Simulation summary

At the r²SCAN+rVV10 level, In(001) on Ni3Ge(100), coincidence cell 4 shows a W_sep of 3.08 J m-2, a shortest interfacial contact distance of 2.42 Å and a V_CPD of -1.03 eV. According to r²SCAN+rVV10, Na2S(111) on InP(111)A, coincidence cell 3 has a W_sep of 0.712 J m-2, a shortest interfacial contact distance of 2.76 Å and an interfacial dipole energy of -1.91 eV.